Simulation summary

| Formula | Case | Method | Remark | Result |
|---|---|---|---|---|
| bare tetragonal SrTiO3(001), SrO-ended | ordered monolayer of the thiol C18H38S (R-SH → RS* + H*, R = octadecyl, H* on a surface anion) | rev-vdW-DF2 | this kind of calculation missed its lab check; at one density or more, protons moved, so the layer isn't quite the equation's product | packing density with the lowest energy per molecule (out of 3.3 and 4.95) 3.30 molecules/nm² |
| bare TiN(100) | ordered monolayer of the thiol C8H18S (R-SH → RS* + ½ H2, R = octyl) | optB88-vdW on rev-vdW-DF2 geometries | this kind of calculation missed its lab check | packing density with the lowest energy per molecule (out of 3.2, 3.74 and 4.48) 3.20 molecules/nm² |
| bare Rh(111) | ordered monolayer of the carboxylic acid C13H23F3O2 (R-COOH → RCOO* + ½ H2, R = 12,12,12-trifluorododecyl) | optB88-vdW on rev-vdW-DF2 geometries | this kind of calculation missed its lab check | packing density with the lowest energy per molecule (out of 3.22, 4.02 and 4.6) 4.02 molecules/nm² |
| Si(111), with one OH on each top Si atom | ordered monolayer of the aminosilane C14H16F17NSi (O-H* + R-SiMe2(NMe2) → O-SiMe2R* + HNMe2, R = 1H,1H,2H,2H-perfluorodecyl) | optB88-vdW on rev-vdW-DF2 geometries | this kind of calculation missed its lab check | packing density with the lowest energy per molecule (out of 2.23, 2.61 and 3.13) 2.23 molecules/nm² |
| bare rutile TiO2(110) | ordered monolayer of the carboxylic acid C7HF5O2 (R-COOH → RCOO* + H*, R = pentafluorophenyl, H* on a surface anion) | rev-vdW-DF2 | this kind of calculation missed its lab check; sensitive to the slab's thickness | packing density with the lowest energy per molecule (out of 2.09, 2.61 and 3.49) 2.09 molecules/nm² |
| clean GaN(10-10) | ordered monolayer of the phosphonic acid C7H9O3P (R-PO(OH)2 → RPO3H* + H*, R = benzyl, H* on a surface anion) | r²SCAN+rVV10 on rev-vdW-DF2 geometries | this kind of calculation missed its lab check; at one density or more, protons moved, so the layer isn't quite the equation's product | packing density with the lowest energy per molecule (out of 2.43, 3.04 and 4.06) 2.43 molecules/nm² |
| clean monoclinic ZrO2(-111) | ordered monolayer of the thiol C11H24OS (R-SH → RS* + H*, R = 11-hydroxyundecyl, H* on a surface anion) | BEEF-vdW on rev-vdW-DF2 geometries | this kind of calculation missed its lab check; at one density or more, protons moved, so the layer isn't quite the equation's product | packing density with the lowest energy per molecule (out of 2.25 and 4.51) 2.25 molecules/nm² |
| bare rutile GeO2(110) | ordered monolayer of the sulfonic acid C8H18O3S (R-SO3H → RSO3* + H*, R = octyl, H* on a surface anion) | optB88-vdW on rev-vdW-DF2 geometries | this kind of calculation missed its lab check; sensitive to the slab's thickness; at one density or more, not every molecule is bonded to the surface | packing density with the lowest energy per molecule (out of 2.8, 3.74 and 4.2) 2.80 molecules/nm² |